According to r²SCAN, SnSi₃C (space group C2/m, monoclinic) has an electronic DOS in a window of about ±0.4 eV centered on the Fermi energy of 0.199 states/eV per atom.